r²SCAN run on AuIrF6 (space group #2) finished: energy of formation = -1.4 eV per atom
r2SCAN+D4 run on BiScS2I2 (space group #11) finished: volume = 33 Å³ per atom
HSE06 run on CsTl2GaF6 (space group #2) finished: theoretical band gap = 5.3 eV
r²SCAN run on Ca2(CN2)Te (space group #12) finished: theoretical least direct gap = 2.55 eV